First-principles data

Cd₄STe₅Zn₂ (space group P1, no. 1) by DFT-PBEsol -> theoretical maximum bandgap in the neighbourhood of the Fermi energy 0.574 eV, theoretical energy of the lowest unoccupied state relative to the highest occupied state 0.574 eV